When monoclinic Ba-Cu-Au compound Ba4CuAu2 (C2/m) is calculated with r²SCAN+SOC (remark: doubtful: it includes the strain energy of another functional's geometry), the mixing energy relative to Ba4Au3 and Ba4Cu3 in the C2/m structure is -10.23 meV atom⁻¹.